DFT results

Within GGA-PBE, cubic HGaO2 in P213, cubic is found to have a density of 5.450 g/cm³, a mean distance to the nearest neighbour of 1.383 Å, a lattice constant a of 5.003 Å and a shortest distance from Ga to another atom of 2.013 Å. In experiments on HGaO2 (orthorhombic, Pnma), the density is 5.23 g/cm³ (298 K).